The reaction Si-H* + ZrCp(NMe2)3 → Si-Zr(C5H5)(NMe2)2* + HNMe2 (ligand exchange on a hydrogen-ended surface) on H-terminated Si(100)-(2×1) with one H per dimer atom (1.18 nm² surface cell) was studied in r2SCAN+rVV10, where its ZPE correction to the activation barrier, relative to the adsorbed state equals -0.03 eV, its ΔE_ZPE of the TS with respect to the separated reactants equals -0.02 eV, its zero-point energy correction to the adsorption energy before reaction equals 0.01 eV and its zero-point vibrational contribution to the energy of reaction, from isolated reactants to isolated products equals 0.11 eV.